{"formula": "Ti₄O₃N", "sg": "#221", "xc": "DFT-r2SCAN", "magnetization M [μ_B/atom]": 0.03}
{"formula": "Hf₄ZrN₅", "sg": "#87", "xc": "DFT-r2SCAN", "energy width ΔE of the transparent range above the lowest plasmon resonance [eV]": 0.14, "hyperbolic window width ΔE [eV]": 0.00, "chroma C*": 6, "L*": 97, "a* (CIE 1976 L*a*b*)": -1, "CIELAB b*": 6}
{"formula": "V3Mn2Ru", "sg": "P4/mmm", "xc": "OFR2", "cell volume per atom [Å3/atom]": 12.1}
{"formula": "AuGeTe", "sg": "Pmn21", "xc": "r2SCAN+rVV10", "formation energy [eV atom⁻¹]": -0.02}
{"formula": "GeMoO₄", "sg": "#109", "case": "temperature: 300, mass of: Ge, mass: 28.0", "xc": "Boltzmann equation in r2SCAN, with Ge's mass set to 28", "remark": "without scattering by electrons or spins", "κl,b (300 K, BTE, r2SCAN, mass substitution on one element) [W m⁻¹ K⁻¹]": 19.42, "c-axis lattice thermal conductivity at room temperature from the Boltzmann transport equation in r2SCAN with the atomic mass of one element altered [W m⁻¹ K⁻¹]": 24.88}
{"formula": "HgZn₃Se₄(210) slab", "sg": "#31", "xc": "r2SCAN+rVV10", "E_surf [J m⁻²]": 0.43}
{"formula": "aluminium monoselenide (AlSe)", "sg": "#160", "xc": "Boltzmann equation in r2SCAN+rVV10", "relative coherence contribution to the lattice thermal conductivity at room temperature (BTE, r2SCAN) [%]": 0.12, "ratio of maximum to minimum directional lattice thermal conductivity at room temperature from the Boltzmann transport equation with the r2SCAN functional": 18.20, "smallest principal value of the lattice thermal conductivity tensor at room temperature from the Boltzmann transport equation with r²SCAN [W m⁻¹ K⁻¹]": 1.92, "r2SCAN BTE mode-averaged phonon linewidth normalized by frequency at room temperature [%]": 0.61, "isotropically averaged lattice contribution to the thermal conductivity at room temperature (vdW-corrected r2SCAN) [W m⁻¹ K⁻¹]": 24.0}
{"formula": "chalcopyrite-type LiPN₂(110) slab", "xc": "r2SCAN+rVV10", "E_vac − E_VBM [eV]": 6.34}
{"formula": "Ta3Al", "sg": "Pm-3n", "xc": "DFT-r2SCAN", "⟨ε2^inter⟩ (λ = 800–2500 nm)": 34.1, "mean absorption cross section per unit volume of a small sphere in water at wavelengths from 700 to 1350 nm [μm² per μm³]": 5.0, "mean absorption cross section per unit volume of a small sphere in water at wavelengths from 400 to 700 nm [μm² per μm³]": 12.6}
{"formula": "Ac₃InS₆", "sg": "#36", "xc": "strained cells' stresses (r2SCAN+rVV10)", "longitudinal elastic stiffness given to AMSET [GPa]": 86}
{"formula": "scandium dioxide (ScO₂)", "sg": "#12", "case": "(201)-oriented surface", "xc": "DFT-r2SCAN", "E_surf [J m⁻²]": 1.07}
{"formula": "MgCdSn₂P₄", "sg": "#82", "xc": "AMSET (on r2SCAN's bands)", "electron mobility in the photodiode [cm² V⁻¹ s⁻¹]": 1378.0, "mobility μp of holes in the photodiode material [cm² V⁻¹ s⁻¹]": 114.0}